DFT results

| compound | symmetry | functional | result |
|---|---|---|---|
| η2-CuAl (401̄) | - | r2SCAN meta-GGA | electron work function 4.43 eV |
| Cs₆Ta₃Ni₃Zn₄As₁₀ | P4̄m2, No. 115 | r2SCAN meta-GGA | atomic volume 26.1 Å³ per atom |